Q: What does DFT (r2SCAN) give for As as a dilute alloying solute in Ni3PtSi4 (space group P21/m) (remark: it replaces Si)?
A: The enthalpy of solution at saturation is 0.72 eV and the solute relaxation volume is 3.7 Å³ per solute atom.

Q: What does r2SCAN with HSE06 band edges give for the point defect H_i in Ag2HgS4Si (space group Pmn21)?
A: The (+/−) transition level above the valence band is 1.36 eV and the (+/−) transition level below the conduction band is 0.29 eV.

Q: What does DFT (r2SCAN) give for Zn as a dilute alloying solute in Mn6ScSn6 (space group P6/mmm) (remark: it replaces Sn)?
A: The enthalpy of solution at saturation is 0.35 eV and the solute relaxation volume is -4.7 Å³ per solute atom.

Q: What does r2SCAN with HSE06 band edges give for F on S's site in CuZn3InS5 (space group P1) (site 1a at 0.37 0.2 0.4, in the growth that favours it most) (remark: further charges may be stable)?
A: The E_form at the VBM (q = +1) is 0.17 eV and the E_form at the VBM (q = -1) is 4.30 eV.